Simulation summary

SiH3SiHSiH3 on Co/Si-terminated CoSi(100) with 1.3 iPr-amd nm⁻² preadsorbed, 1.56 nm² cell, iPr-amd: N,N'-diisopropylacetamidinate; rev-vdW-DF2 (remark: this method missed its lab check on clean surfaces); formation energy (against SiH4(g) and H2(g)): -2.63 eV
Si vacancy near the interface of a SiO2 layer on 4H-SiC(1-100), 1.1 Å into the 4H-SiC from interface 2, at a site bonded to 3 C + 1 O, Fermi level at the VBM of 4H-SiC, against Si; DFT-r2SCAN (remark: one site in one model; includes a wider rearrangement of the stack; its rebonding leaves an atom further out short of a bond; a broken-symmetry spin state; not checked against measurements); formation energy (charge -1): 9.33 eV; formation energy (charge -2): 11.24 eV
H adatom on PF3-precovered, Al-terminated RuAl(100) (1.9 PF3 per nm²), in-plane cell area 1.07 nm²; RPBE//rev-vdW-DF2 (remark: the same calculation in rev-vdW-DF2 missed its lab check on clean surfaces); formation energy (against H2(g)): -0.14 eV; change in adsorption energy from the clean surface (positive if weaker): 0.02 eV
an O vacancy near the interface of amorphous La2O3 on amorphous SiO2, 2.2 Å into the amorphous La2O3 from interface 2, at a site bonded to 4 La, Fermi level at the VBM of amorphous La2O3, against O2 molecules; DFT-r2SCAN (remark: one site in one model; not checked against measurements); formation energy (charge 0): 6.53 eV
CHCCHCHCO(ads) on Pt(111); rev-vdW-DF2 (remark: this method missed its lab check); formation energy (against CH4(g), H2O(g) and H2(g)): 5.56 eV
MoI on the Mo/Si-terminated (110) surface of tetragonal MoSi2; r2SCAN+rVV10//rev-vdW-DF2 (remark: the same calculation in rev-vdW-DF2 missed its lab check); formation energy (against Mo(s), HI(g) and H2(g)): -0.49 eV
H interstitial near the amorphous HfO2/monolayer WS2 interface, 4.3 Å into the amorphous HfO2 from interface 1, bonded to 1 Hf + 1 O at charge +1, bonded to 2 Hf at charge -1, Fermi level at the VBM of monolayer WS2, against H2 molecules; r2SCAN+rVV10 (remark: one site in one model; not checked against measurements); formation energy (charge +1): -1.33 eV; formation energy (charge 0): 2.46 eV
single H atom on CoAl(110) (Al/Co termination) with 3.3 preadsorbed CH2CHCH2 per nm², in-plane cell area 0.91 nm²; RPBE//rev-vdW-DF2 (remark: the same calculation in rev-vdW-DF2 missed its lab check on clean surfaces); formation energy (against H2(g)): -0.71 eV; change in adsorption energy from the clean surface (positive if weaker): -0.11 eV
atomic N adsorbed on Ru(0001) precovered with 1.3 dmbd per nm², 1.59 nm² cell, dmbd: 2,3-dimethylbutadiene; optB88-vdW//rev-vdW-DF2 (remark: the same calculation in rev-vdW-DF2 missed its lab check on clean surfaces); formation energy (against NH3(g) and H2(g)): -0.43 eV
O interstitial in amorphous In-Ga-Zn-O (In:Ga:Zn = 2:3:1), site that relaxes to a peroxide ion in charge state 0, with one O bonded to Ga at 1.90 Å and In at 2.16 Å and the second O to Ga at 1.94 Å and Zn at 2.18 Å, E_F = E_CBM, μ referenced to ½O2; DD-PBE0 (remark: a learned potential made the glass; not checked against measurements, and a related check on crystals missed; one site in one model; includes a lasting rearrangement of the glass); formation energy (charge -2): -2.67 eV
extra O atom at an interstitial site near the amorphous ZrO2/amorphous Al2O3 interface, 5.3 Å into amorphous ZrO2 from interface 1, bonded to 3 Zr at charge +2 and to 3 Zr at charge -2, E_F at the VBM of amorphous ZrO2, O2 molecule reference; DFT-HSE06 (remark: one site in one model; its depth differs with its charge; not checked against measurements); formation energy (charge +1): -0.22 eV; formation energy (charge -1): 2.90 eV
CHCHCCCHCHC(ads) on Ir(100); RPBE//rev-vdW-DF2 (remark: the same calculation in rev-vdW-DF2 missed its lab check); formation energy (against CH4(g) and H2(g)): 8.30 eV
SiH3SiH2SiH2 adsorbed on Ru/Si-terminated CsCl-type RuSi(110) precovered with 2.1 tmm per nm², 0.97 nm² cell, tmm: trimethylenemethane; r2SCAN+rVV10//rev-vdW-DF2 (remark: the same calculation in rev-vdW-DF2 missed its lab check on clean surfaces; the surface itself rearranges; an adsorbate has partly split); formation energy (against SiH4(g) and H2(g)): -3.56 eV; change in adsorption energy from the clean surface (positive if weaker): 0.00 eV
single arsenic vacancy near the interface of fully strained In0.5Ga0.5As on (001)-oriented InP, 6.6 Å into the In0.5Ga0.5As from interface 1, at a site bonded to 2 Ga + 2 In, Fermi level at the VBM of In0.5Ga0.5As, against grey As; HISS (remark: one site in one model; not checked against measurements); formation energy (charge +3): 2.51 eV; formation energy (charge +2): 2.72 eV; formation energy (charge +1): 2.35 eV; formation energy (charge 0): 3.35 eV; formation energy (charge -2): 5.72 eV
adsorbed cyclo[CH2CH2CH2CH2CH] on the Al-terminated Ni2Al3(10-11) surface; r2SCAN+rVV10//rev-vdW-DF2 (remark: the same calculation in rev-vdW-DF2 missed its lab check); formation energy (against CH4(g) and H2(g)): 3.46 eV
CH2OH adsorbed on CH2CHCH2-precovered Rh(211) with 2.8 CH2CHCH2 per nm², in-plane cell area 1.07 nm²; optB88-vdW//rev-vdW-DF2 (remark: the same calculation in rev-vdW-DF2 missed its lab check on clean surfaces); formation energy (against CH4(g), H2O(g) and H2(g)): 0.90 eV; change in adsorption energy from the clean surface (positive if weaker): 0.36 eV